## a free-standing (210) film of 7 cation layers cut from antipolar orthorhombic (Pbca) HfO2, indexed on a 10.0 × 5.2 × 5.0 Å cell, bare
r2SCAN+rVV10 results
remark: not checked against measurements
surface stress f along the 5.04 Å cell axis (f > 0 for tension): -1.92 N/m
diagonal component of the surface stress tensor perpendicular to the 5.04 Å lattice vector (tension taken as positive): 3.90 N/m
surface shear stress magnitude along the 5.04 Å cell vector: 0.00 N/m